According to HSE06, a nanosheet of Sc2SeTe2 has a calculated electronic band gap of 1.30 eV.